Simulation summary

[rev-vdW-DF2] hydroxylated (101) face of α-cristobalite SiO2 with 4.9 OH nm⁻² present as single silanols, band of the bend of OH bonded to Si (the higher in wavenumber of 2 such; one mode per cell) at the reacting site after the step O-HfBr3* + NH3 → O-HfBr2(NH2)* + HBr (earlier: HfBr4 binds at O-H and loses Br as HBr), 1.6 nm² surface cell (remark: not checked against measurements; the product may have lower forms): infrared intensity I_⊥ (per cell, field perpendicular to the surface plane) = 15 km/mol